1. InN6Sc4Y in C2/m, +2.4% biaxial strain in the (001) plane: DFT (r2SCAN) (remark: doubtful) electron band mass 0.37 mₑ
2. Ag2KNbS4 in I-42m: DFT (PBE) electron band mass 0.47 mₑ